DFT results

Po3Sb2 [R-3m, no. 166] / PET-MAD-S 1.6+D3(BJ) (machine-learned potential) / lowest ω_opt(Γ) (< 0 if imaginary) 43.40 cm-1
Hf3SnC2 [P63/mmc] / PET-MAD-S 1.6 (machine-learned potential) / lowest ω_opt(Γ) (< 0 if imaginary) 41.95 cm-1
Mg5Ru4In [P4/mmm, no. 123] / PBEsol / lowest ω_opt(Γ) (< 0 if imaginary) 66.25 cm-1
Eu3Mg4Y [P4/mmm, no. 123] / r²SCAN / lowest ω_opt(Γ) (< 0 if imaginary) 48.76 cm-1
NaRhS2 [R3m, no. 160] / PET-OMAD-S (machine-learned potential) / lowest ω_opt(Γ) (< 0 if imaginary) 121.0 cm-1
In2B2P3Sb [R3m, no. 160] / PET-MAD-S 1.6 (machine-learned potential) / lowest ω_opt(Γ) (< 0 if imaginary) 39.67 cm-1
Ni2N [Pbcn] / PBEsol / lowest ω_opt(Γ) (< 0 if imaginary) 68.14 cm-1
Ca5In [C2/m, no. 12] / PBEsol / lowest ω_opt(Γ) (< 0 if imaginary) 44.69 cm-1
TaMoO5 [P4/nmm] / MACE-MPA-0 (machine-learned potential) / lowest ω_opt(Γ) (< 0 if imaginary) 40.49 cm-1
AuPb [P63/mmc] / HSE06 / lowest ω_opt(Γ) (< 0 if imaginary) 57.05 cm-1
U2CoC2 [I4/mmm, no. 139] / PBEsol / lowest ω_opt(Γ) (< 0 if imaginary) 82.65 cm-1
HgMgS2 [R3m, no. 160] / AM05 / lowest ω_opt(Γ) (< 0 if imaginary) 49.03 cm-1
Ti5WMn4 [P4/mmm, no. 123] / PBEsol / lowest ω_opt(Γ) (< 0 if imaginary) 45.80 cm-1
cesium calcium iodide [Cmcm, no. 63] / MACE-MPA-0 (machine-learned potential) / lowest ω_opt(Γ) (< 0 if imaginary) 29.24 cm-1
Cr5Ni3 [Cmmm] / MEAM (force field) (remark: doubtful: it relaxed to a cell whose proportions differ from the given one's by over 8%) / lowest ω_opt(Γ) (< 0 if imaginary) 99.82 cm-1
CdCoO2 [P4/nmm, no. 129] / PBEsol (remark: not the ground state) / lowest ω_opt(Γ) (< 0 if imaginary) -188.0 cm-1
LiHf2N3 [P-3m1] / BEEF-vdW / lowest ω_opt(Γ) (< 0 if imaginary) 67.73 cm-1
InGa4P2As3 [Imm2, no. 44] / PET-OMAD-S (machine-learned potential) / lowest ω_opt(Γ) (< 0 if imaginary) 49.37 cm-1
TaWIrNi5 [Amm2, no. 38] / PBEsol / lowest ω_opt(Γ) (< 0 if imaginary) 93.73 cm-1
CaScSb2 [I4/mmm, no. 139] / r²SCAN / lowest ω_opt(Γ) (< 0 if imaginary) -65.41 cm-1
Nb2Ru [P-3m1] / PBEsol / lowest ω_opt(Γ) (< 0 if imaginary) 168.2 cm-1
TaRhPdZn [I-4m2, no. 119] / PET-OMat-S (machine-learned potential) / lowest ω_opt(Γ) (< 0 if imaginary) 123.9 cm-1
KBe2BO3Cl2 [R32] / SevenNet-l3i5 (machine-learned potential) / lowest ω_opt(Γ) (< 0 if imaginary) 73.09 cm-1
RbLiSe [P4/nmm, no. 129], ε_[100] = -2.4%, uniaxial / PBEsol / lowest ω_opt(Γ) (< 0 if imaginary) 68.36 cm-1 / direction-averaged optical dielectric constant 4.229 / directionally averaged long-wavelength refractive index 2.057